Crystal; Symmetry; Case; Theory; Remark; Result; lab value
In3NAs2; P3m1, No. 156; at a pressure of 3 GPa; MACE-MPA-0 (machine-learned potential); -; volume 23.6 Å³ per atom; -
Si2C3; R3m, No. 160; -; rev-vdW-DF2; -; volume 9.8 Å³ per atom; -
AgGa6Sn; Cmmm; P4/mmm order; DFT-PBEsol; -; volume 18.7 Å³ per atom; -
CoGe2; P42/mnm; -; mBEEF; -; calculated band gap 0.00 eV; CoGe2 (phase not stated): band gap 0 eV (metallic, no gap)
TiMoCu4Ag2; P-4m2, No. 115; -; SevenNet-0 (machine-learned potential); -; volume 14.5 Å³ per atom; -
CI2Se4; Pna21, No. 33; -; r²SCAN+rVV10; doubtful: it relaxed to a cell whose proportions differ from the given one's by over 8%; calculated smallest direct gap 1.700 eV; -
PbCuTiH6; F-43m, No. 216; -; DFT (r2SCAN); -; net moment 0.09 μB per atom; -
TaGe; F-43m, No. 216; -; DFT (r2SCAN); -; volume 24.6 Å³ per atom; -
SiTe3; P4/mmm, No. 123; -; DFT (LDA); -; volume 27.4 Å³ per atom; -
Lu2AsTe; P63/mmc, No. 194; -; PET-OMAD-S (machine-learned potential); -; volume 24.8 Å³ per atom; -
C28H30O2S2; P-1, No. 2; -; DD-r²SCANH; -; calculated band gap 2.77 eV; -
SrNi2Ga5; Immm, No. 71; -; DFT-PBEsol; without LO-TO splitting; top optical phonon 318 cm⁻¹; -
C22H24S2; P-1, No. 2; -; HSE06+D3; -; "lattice constant a 4.530 Å; lattice constant b 7.632 Å; lattice constant c 13.24 Å; density 1.302 g/cm³; mean distance to the nearest neighbour 1.166 Å; shortest distance from S to its first shell of neighbours 1.720 Å"; -
La3In2Ga; P-3m1; -; mBEEF; -; density of states within about 0.2 eV of the Fermi level 0.533 states/eV per atom; -
CrPd5Te; P4/mmm, No. 123; at a pressure of 4 GPa; hybrid DFT (HSE06); -; calculated band gap 0.00 eV; -
Mg4ZnS4Se; P1; -; hybrid DFT (HSE06); -; volume 22.7 Å³ per atom; -